Q: What does DFT-PBEsol give for Ag2In4Ni2Bi3Sb [C2, no. 5] (remark: doubtful: the cell and its end members may not have kept one structure)?
A: The AgIn2NiBi2–AgIn2NiSb2 mixing energy (F222 endmembers as reference) is -1.809 meV per atom.